Computed values

Formula & System & Theory & Remark & Result \\
\hline
atomic H adsorbed on Al-terminated RuAl(100) precovered with 3.7 N(CH3)2 per nm² & 1.07 nm² cell & RPBE//rev-vdW-DF2 & the same calculation in rev-vdW-DF2 missed its lab check on clean surfaces; the layer has a lower arrangement that the search missed & reaction energy of formation from gaseous H$_2$ -0.06 eV; adsorption energy difference from the bare surface (positive if weaker) 0.10 eV \\
cyclo[C(CH$_3$)(NCH$_3$)N(CH$_3$)SiH$_2$] on NiSi(010) with mixed Ni–Si termination (cell axes ordered b < a < c) & - & RPBE//rev-vdW-DF2 & the same calculation in rev-vdW-DF2 missed its lab check; a bond is so stretched that an adsorbate may be little more than its pieces; some starts fell apart, so it may be short-lived & formation energy w.r.t. CH$_4$(g) + NH$_3$(g) + SiH$_4$(g) + H$_2$(g) 5.40 eV \\
V_Si defect in the near-interface region of SiO$_2$-on-Si$_{0.75}$Ge$_{0.25}$(001) with Si$_{0.75}$Ge$_{0.25}$ pseudomorphically strained to Si & 0.9 Å into Si$_{0.75}$Ge$_{0.25}$ from interface 1, site bonded to 2 O + 2 Si, E$_F$ at the Si$_{0.75}$Ge$_{0.25}$ VBM, against Si & DFT-r2SCAN & one site in one model; includes a wider rearrangement of the stack; its rebonding leaves an atom further out short of a bond; not checked against measurements & E^f (q = -2) 2.77 eV \\
Rh(CO)2 adsorbed on Rh(111) precovered with 2.5 I per nm² & 1.57 nm² cell & r²SCAN+rVV10//rev-vdW-DF2 & the same calculation in rev-vdW-DF2 missed its lab check on clean surfaces; a ligand is bound by another atom than usual; the slab's lower magnetic state isn't used & E$_f$ (vs. Rh(s), CH$_4$(g), H$_2$O(g), H$_2$(g)) 2.74 eV \\
BH$_2$ on F-precovered Ir(211) (12.8 F/nm²) & in-plane cell area 1.09 nm² & r²SCAN+rVV10//rev-vdW-DF2 & the same calculation in rev-vdW-DF2 missed its lab check on clean surfaces; a bond is so stretched that an adsorbate may be little more than its pieces; the layer rearranges into a higher form than its reference, and a lower one may exist & formation energy w.r.t. BH$_3$(g) + H$_2$(g) -2.37 eV \\
Hf substituting for Si near the interface between HfO$_2$ and Si(001) & 8.1 Å into the Si from interface 2, the lower (001) face of Si against HfO2, at a site bonded to 4 Si, Fermi level at the VBM of Si, against hcp Hf and Si & HISS & one site in one model; a hybrid's energy for a metal is a doubtful reference; not checked against measurements & E^f (q = 0) 2.73 eV \\
Pt(PF$_3$) adsorbed on Si-terminated PtSi(011) (b < a < c) precovered with 10.1 Si nm⁻² & in-plane cell area 1.58 nm² & rev-vdW-DF2 & this method missed its lab check on clean surfaces & E$_f$ (vs. Pt(s), HF(g), PH$_3$(g), H$_2$(g)) -3.55 eV; adsorption energy difference from the bare surface (positive if weaker) -0.78 eV \\
interstitial O near the a-HfO$_2$/a-InGaZnO$_4$ interface & z = 4.5 Å into a-InGaZnO$_4$ (z = 0 at interface 2), nearest bonded atoms 2 O at q = +2, 1 In and 2 Zn at q = -2, ε$_F$ = ε$_{VBM}$ of a-InGaZnO$_4$, μ set by molecular O$_2$ & DFT-HSE06 & one site in one model; the defect moves or rebonds away from this site; not converged with the cell's size; its depth differs with its charge; not checked against measurements & E^f (q = -2) 4.96 eV \\
Al(acac) adsorbed on Al/Cu-terminated η2-CuAl(001) (axes b < c < a) & acac: acetylacetonate & optB88-vdW//rev-vdW-DF2 & the same calculation in rev-vdW-DF2 missed its lab check & E$_f$ (vs. Al(s), CH$_4$(g), H$_2$O(g), H$_2$(g)) 2.12 eV \\
near-interfacial O_i defect in the a-HfO$_2$/single-layer MoS$_2$ heterostructure & 0.2 Å into the monolayer MoS2 from interface 2, bonded to 1 Hf + 1 S at charge 0, bonded to 1 H + 2 Hf at charge -2, Fermi level at the VBM of monolayer MoS2, against O2 molecules & HISS & one site in one model; not checked against measurements & E^f (q = 0) -0.51 eV \\
nitrogen incorporated in place of oxygen in an amorphous In-Zn-O network (In-to-Zn ratio of 1 to 5) & O site, d(O–Zn) = 2.08, 2.08 Å and d(O–In) = 2.20, 2.31 Å in the defect-free cell, E$_F$ = E$_{CBM}$, chemical potentials from ½N$_2$ and ½O$_2$ & DFT-r2SCAN & a learned potential made the glass; not checked against measurements, and a related check on crystals missed; one site in one model; includes a lasting rearrangement of the glass & defect formation energy E^f[X^q] for q = +1 4.96 eV \\
Zn replacing Al near the interface of an amorphous Al$_2$O$_3$ layer on amorphous InGaZnO$_4$ & 0.9 Å into the amorphous Al2O3 from interface 1, at a site bonded to 4 O, Fermi level at the VBM of amorphous InGaZnO4, against hcp Zn and fcc Al & HISS & one site in one model; includes a wider rearrangement of the stack; not converged with the cell's size; a hybrid's energy for a metal is a doubtful reference; not checked against measurements & E^f (q = +1) 4.42 eV; E^f (q = 0) 6.41 eV \\
near-interface O_i at the GaN(0001)/HfO$_2$ interface & 1.0 Å into the amorphous HfO2 from interface 1, the Ga face, (0001), of GaN against HfO2, bonded to 2 Ga + 1 N at charge +2, bonded to 1 Ga + 2 Hf at charge -2, Fermi level at the VBM of GaN, against O2 molecules & DFT-r2SCAN & one site in one model; includes a wider rearrangement of the stack; the defect moves or rebonds away from this site; not converged with the cell's size; not checked against measurements & E^f (q = -2) 1.29 eV \\
Ga vacancy near the interface of SiO$_2$ on polar GaN & 5.9 Å inside GaN from interface 1 (GaN Ga face (0001) against SiO$_2$), bonded to 4 N, E$_F$ at the top of the GaN valence band, μ_Ga = μ(α-Ga) & DFT-HSE06 & one site in one model; the defect moves or rebonds away from this site; a hybrid's energy for a metal is a doubtful reference; not checked against measurements & E^f (q = +2) 6.10 eV \\
interstitial O near the a-La$_2$O$_3$/a-SiO$_2$ interface & 2.0 Å into the amorphous SiO2 from interface 1, bonded to 1 La + 1 O + 1 Si at charge 0, bonded to 2 Si at charge -2, Fermi level at the VBM of amorphous La2O3, against O2 molecules & DFT-HSE06 & one site in one model; includes a wider rearrangement of the stack; not checked against measurements & E^f (q = -2) 3.23 eV \\
CNH adsorbed on Si/Ti-terminated Ti5Si3(0001) & - & optB88-vdW//rev-vdW-DF2 & the same calculation in rev-vdW-DF2 missed its lab check; the program warned about an electronic state; an adsorbed atom has sunk below the surface & reaction energy to form it from the gases CH$_4$, NH$_3$ and H$_2$ -0.08 eV \\
adsorbed B atom on B-precovered Ru(0001), precoverage 23.9 × 10¹⁴ cm⁻² & in-plane cell area 1.59 nm² & RPBE//rev-vdW-DF2 & the same calculation in rev-vdW-DF2 missed its lab check on clean surfaces; the search may have missed a lower arrangement of the layer & formation energy w.r.t. BH$_3$(g) + H$_2$(g) -1.10 eV \\
CHCCHCC_ad on the CoAl(110) facet terminated by both Al and Co and already bearing O adatoms at an areal density of 6.6 nm⁻² & in-plane cell area 0.91 nm² & r²SCAN+rVV10//rev-vdW-DF2 & the same calculation in rev-vdW-DF2 missed its lab check on clean surfaces; the layer rearranges into a higher form than its reference, and a lower one may exist; the slab's lower magnetic state isn't used & formation energy w.r.t. CH$_4$(g) + H$_2$(g) 7.19 eV; adsorption energy difference from the bare surface (positive if weaker) 0.76 eV \\
SiICH$_3$–TiSi$_2$(131) adsorption system (Strukturbericht C54 substrate, Si/Ti termination, Miller indices in the a < b < c setting) & - & optB88-vdW//rev-vdW-DF2 & the same calculation in rev-vdW-DF2 missed its lab check & formation energy w.r.t. CH$_4$(g) + SiH$_4$(g) + HI(g) + H$_2$(g) -1.96 eV \\
Al vacancy near the heterointerface of Al$_{0.25}$Ga$_{0.75}$N grown pseudomorphically on GaN(0001) & 6.1 Å into the Al0.25Ga0.75N from interface 2, the N face, (000-1), of GaN against Al0.25Ga0.75N, at a site bonded to 4 N, Fermi level at the VBM of GaN, against fcc Al & HISS & one site in one model; the defect moves or rebonds away from this site; a hybrid's energy for a metal is a doubtful reference; not checked against measurements & E^f (q = +4) 6.48 eV; E^f (q = +3) 6.87 eV; E^f (q = +2) 8.36 eV \\